Computed values

- C2La6SnZn (P4/mmm, #123): DFT (PBE) (remark: doubtful: it includes the strain energy of another functional's geometry) formation energy per atom -0.3 eV/atom
- hexagonal BaSe3Zr: DFT (PBE) formation energy per atom -1.6 eV/atom
- Hg3Mg3S8Zn2 (C2/m, #12): DFT (PBE) formation energy per atom -0.7 eV/atom
- C2Mn5ScSn2 (I4/mmm, #139): PW91 (remark: doubtful: it includes the strain energy of another functional's geometry) formation energy per atom -0.1 eV/atom
- CaF2O2Ti (R3m, #160): DFT (PBEsol) formation energy per atom -3.3 eV/atom
- BaMnO3 (P63mc): DFT (PBE) (remark: doubtful: it includes the strain energy of another functional's geometry) formation energy per atom -2.3 eV/atom
- MnFe2Al2O7 (Cc): PBE+U formation energy per atom -2.4 eV/atom
- C2HfTa (P4/mmm, #123): r2SCAN meta-GGA formation energy per atom -1.0 eV/atom
- Sc2AlInN4 (Imma), Imma order with 62% unlike pairs: DFT (PBEsol) formation energy per atom -1.2 eV/atom
- Al2B2N3P (P-6m2): DFT (PBE) (remark: doubtful: it includes the strain energy of another functional's geometry) formation energy per atom 1.0 eV/atom
- ScCoNiSi3 (I4/mmm): DFT (PBE) formation energy per atom -0.6 eV/atom
- B2CoNi (P2_1/m, #11): PW91 (remark: doubtful: it includes the strain energy of another functional's geometry) formation energy per atom -0.3 eV/atom